First-principles data

DFT (r2SCAN) predicts that LiRuIn2 [Fm-3m] (biaxially strained by +3% in the (110) plane) has a DOS within ~0.2 eV of E_F of 0.488 states/eV per atom and an average band velocity magnitude at E_F of 6.551 10⁵ m/s.